1. ordered LiMg₀.₅Zn₀.₅N (R3m): rMS-RPBEl calculated smallest valence-to-conduction band gap at the same k-point 1.338 eV
2. Ga5Al2P3Sb4 (R3m): HSE06 calculated Eg 0.15 eV
3. ordered In₀.₄Ga₀.₂Al₀.₄Sb (R3m), at 2 GPa: HSE12 calculated smallest valence-to-conduction band gap at the same k-point 0.943 eV
4. Ti2Ta5Hf (I4/mmm): PBEsol electronic density of states near the Fermi level (within about 0.2 eV) 1.720 states/eV per atom, shear modulus (VRH average) 42.47 GPa, E_VRH 117.4 GPa, elastic stiffness c11 206.8 GPa, elastic stiffness c12 147.0 GPa, elastic stiffness c13 146.8 GPa